Computed values

crystal  symmetry  system  functional  maximum site-projected spin moment [μB]  expt.
rhombohedral BiFeO3  R3c  +2% biaxial strain in the (10-10) plane, other dimensions held  MS-B86bl  3.922  unstrained BiFeO3 (R3c): ordered moment = 3.8 μB (for Fe, approximate)
Na$_{2}$Fe$_{2}$OTe$_{2}$  I4/mmm, tetragonal  in the unit cell of Na$_{2}$Fe$_{2}$OSe$_{2}$  hybrid DFT (HSE06)  3.468  -